Computed values

Calculations on Sb4O2S2TeSe (space group Cm) with r2SCAN+D3(BJ)-ATM yield an enthalpy of mixing ΔH_mix from the C2/m end members Sb2OSSe and Sb2OSTe of 2.632 meV atom⁻¹.